First-principles data

optB88-vdW on rev-vdW-DF2 geometries predicts that an ordered monolayer of the phosphonic acid C12H27O3P (R-PO(OH)2 → RPO3H* + ½ H2, R = dodecyl) on Cu(111) (clean surface) (surface density 3.64 molecules per nm², 1 in each cell) (remark: this kind of calculation missed its lab check; such changes were mostly too negative; noisy by about 0.05 eV) has a change in work function on coating of -0.94 eV.